[r2SCAN] SrAg2S2 (I4/mmm, #139): elastic stiffness c33 = 114.5 GPa, elastic stiffness c44 = 6.31 GPa, Voigt-Reuss-Hill Poisson ratio ν_VRH = 0.376, longitudinal acoustic velocity (polycrystalline average) = 3.943 km s⁻¹, vt (polycrystal) = 1.758 km s⁻¹, elastic-constant Debye temperature TD = 212.4 K